DFT results

rev-vdW-DF2 run on C5As4 [R3c, no. 161] finished: energy of formation = 1.39 eV/atom
vdW-DF-cx run on InNi8CuSn2 [P3m1, no. 156] (remark: doubtful: it includes the strain energy of another functional's geometry) finished: energy of formation = -0.05 eV/atom
MACE-MPA-0 (machine-learned potential) run on Co2NiGa3 [P4/mmm, no. 123] (remark: doubtful: it relaxed to a cell whose proportions differ from the given one's by over 8%) finished: energy of formation = -0.32 eV/atom
SevenNet-l3i5 (machine-learned potential) run on AgAlSTe [P1, no. 1], P1 atomic arrangement with 58% mixed pairs finished: energy of formation = -0.53 eV/atom
DFT-PBEsol run on CaPd2GeSi [P4/nmm, no. 129] finished: energy of formation = -0.77 eV/atom
r²SCAN+rVV10 run on ordered In0.5Al0.5Cl3 [C2, no. 5] finished: energy of formation = -1.63 eV/atom
PET-OMat-S (machine-learned potential) run on Cu3NS4 [I-42m, no. 121] finished: energy of formation = 0.20 eV/atom
WC run on Ga2Al2NP3 [Cm, no. 8] (remark: doubtful: it includes the strain energy of another functional's geometry) finished: energy of formation = -0.50 eV/atom
DFT (LDA) run on RuRhNi3Al5 [P4mm, no. 99] (remark: doubtful: it includes the strain energy of another functional's geometry) finished: energy of formation = -0.76 eV/atom
DFT-r2SCAN run on AgSn2InTe4 [P2/m, no. 10] finished: energy of formation = -0.25 eV/atom
DFT-PBEsol run on PtCuAl [Imma, no. 74] finished: energy of formation = -0.44 eV/atom
DFT-r2SCAN run on ordered PbS0.4Se0.4Te0.2 [R3m, no. 160] finished: energy of formation = -0.63 eV/atom
PET-OMat-S (machine-learned potential) run on MnFe5In4 [P4/mmm] finished: energy of formation = 0.27 eV/atom
DFT-r2SCAN run on Cs2TlBiCl6 [Fm-3m, no. 225] finished: energy of formation = -1.65 eV/atom
DFT-r2SCAN run on Co2NiAl [P4/mmm, no. 123] (remark: doubtful: it includes the strain energy of another functional's geometry) finished: energy of formation = -0.25 eV/atom
BEEF-vdW run on PbZn6S7 [R3m, no. 160] (remark: doubtful: it includes the strain energy of another functional's geometry) finished: energy of formation = -0.77 eV/atom
TM run on Mn3PtNi2 [Pmma] (remark: doubtful: it includes the strain energy of another functional's geometry) finished: energy of formation = -0.15 eV/atom
PET-MAD-S 1.6 (machine-learned potential) run on SnBr2 [P-3m1, no. 164] (remark: doubtful: it includes the strain energy of another functional's geometry) finished: energy of formation = -0.91 eV/atom; vs expt.: SnBr2 (Pnma): formation enthalpy = -63.6 kcal/mol (single crystal, 298 K)
DFT (LDA) run on ZrAg3 [Pm-3m] finished: energy of formation = 0.17 eV/atom
DFT-HSE06 run on MnCoSn [Cmcm, no. 63] (remark: doubtful: it relaxed to a cell whose proportions differ from the given one's by over 8%) finished: energy of formation = -0.09 eV/atom
DFT-PBEsol run on BaTeWO6 [P3] finished: energy of formation = -2.13 eV/atom
MACE-MPA-0 (machine-learned potential) run on Sr2MgAl3 [Cm] finished: energy of formation = -0.20 eV/atom
DFT-PBEsol run on AuHg2AlSe4 [I-42m, no. 121] finished: energy of formation = -0.32 eV/atom
DFT-PBEsol run on ordered Pt2AuSe1.5S1.5 [P3m1, no. 156] finished: energy of formation = -0.29 eV/atom
DFT-r2SCAN run on ordered Mg0.25Zn0.75Se [C2/m, no. 12] finished: energy of formation = -0.75 eV/atom
DFT (LDA) run on VCu3 [Fm-3m] finished: energy of formation = 0.14 eV/atom
DFT-PBEsol run on Pb6S5Se [C2/m, no. 12] finished: energy of formation = -0.55 eV/atom
PET-OMAD-S (machine-learned potential) run on ordered Hf1.5Zr0.5InC [P-3m1, no. 164] finished: energy of formation = -0.78 eV/atom
BEEF-vdW run on YTi3N4 [P63/mmc] (remark: doubtful: it includes the strain energy of another functional's geometry) finished: energy of formation = -1.57 eV/atom
BLYP run on Au2Ge [Fm-3m, no. 225] finished: energy of formation = 0.18 eV/atom
MACE-MPA-0 (machine-learned potential) run on MgMn2B2 [I4/mmm, no. 139] finished: energy of formation = -0.11 eV/atom
WC run on Hf2TaRu [P4/mmm, no. 123] (remark: doubtful: it includes the strain energy of another functional's geometry) finished: energy of formation = -0.31 eV/atom